Simulation summary

BaMnGe in P4/nmm, tetragonal, -2% biaxial strain in the (100) plane by GGA-PBEsol → magnetic moment 0.75 μ_B/atom
V2Mn3Si in R-3m by PBEsol+SOC → magnetic moment 0.45 μ_B/atom
ilmenite-type MnNiO3, -2% biaxial strain in the (0001) plane by HSE → magnetic moment 0.20 μ_B/atom [expt.: unstrained MnNiO3 (ilmenite, R-3): saturation moment per atom 0.14 μB (approximate, per formula unit)]
AgFeO2 in I-42d, tetragonal by HSE → magnetic moment 0.00 μ_B/atom